According to HSE06, a sheet of TiZrSe4 (on the lattice of HfZrSe4) (remark: doubtful: the step to a band edge, which was taken from another method's bands, may not hold here) has a VBM depth below vacuum of 5.88 eV.
At the PBE level, a 2D sheet of InGaSe3 (-1% uniaxial strain in its plane, at right angles to a shortest lattice vector) (remark: doubtful) shows a VBM depth below vacuum of 6.16 eV.
According to optB88-vdW, a sheet of WMoSe4 has a VBM depth below vacuum of 5.47 eV.
At the PBEsol level, a sheet of Al5InTe3Se3 (+4% biaxial strain in its plane) (remark: doubtful) shows a VBM depth below vacuum of 5.30 eV.
According to HSE06@PBE, a 2D sheet of GaS has a VBM depth below vacuum of 6.80 eV.
At the rSCAN level, a sheet of GeCrTe3 (+0.8% biaxial strain in its plane) shows a VBM depth below vacuum of 5.21 eV.
According to SCAN, a 2D sheet of InGaTe2 (remark: doubtful) has a VBM depth below vacuum of 5.47 eV.
At the PBE level, a 2D sheet of MoCl3 (+2.4% biaxial strain in its plane) (remark: doubtful) shows a VBM depth below vacuum of 5.18 eV.
At the PBEsol level, a sheet of Bi3InSeSTe4 (remark: doubtful) shows a VBM depth below vacuum of 5.24 eV.
According to PBE+D3(BJ), a sheet of Sn3GeSSe7 (-1% biaxial strain in its plane) (remark: doubtful) has a VBM depth below vacuum of 5.95 eV.
At the HSE06@PBE level, a 2D sheet of BiInSb4Te9 (+0.8% biaxial strain in its plane) (remark: doubtful) shows a VBM depth below vacuum of 5.16 eV.
At the LDA level, a 2D sheet of Sc3SbSe6 (remark: doubtful) shows a VBM depth below vacuum of 6.30 eV.
According to PBEsol, a sheet of Bi2In2Se3TeS2 (remark: doubtful) has a VBM depth below vacuum of 6.00 eV.
According to LDA, a 2D sheet of Hg6Si2O7 (+2.4% uniaxial strain along a shortest lattice vector) has a VBM depth below vacuum of 4.99 eV.
At the HSE06 level, a 2D sheet of HfSnS2Se2 (remark: doubtful) shows a VBM depth below vacuum of 6.70 eV.
At the PW91 level, a 2D sheet of Ti2SSe3 shows a VBM depth below vacuum of 6.07 eV.
At the PBEsol+D3(BJ) level, a sheet of GaSe shows a VBM depth below vacuum of 5.85 eV.
At the HSE03 level, a 2D sheet of SnSe2 shows a VBM depth below vacuum of 6.39 eV.
At the HSE06@PBE level, a 2D sheet of MoSe2 (on the lattice of MoS2) shows a VBM depth below vacuum of 5.27 eV.
According to HSE06@PBE, a sheet of Sb2Se2Te (-1.6% biaxial strain in its plane) (remark: doubtful) has a VBM depth below vacuum of 5.23 eV.
According to WC, a 2D sheet of SnO has a VBM depth below vacuum of 5.18 eV.
At the HSE06@PBE level, a sheet of Sb2SeTe2 (+1% uniaxial strain along a shortest lattice vector) (remark: doubtful) shows a VBM depth below vacuum of 5.55 eV.
According to PBEsol, a 2D sheet of Sn2PtS4Se2 (+0.8% biaxial strain in its plane) has a VBM depth below vacuum of 6.21 eV.
According to LDA, a 2D sheet of HgZnCl4 has a VBM depth below vacuum of 7.45 eV.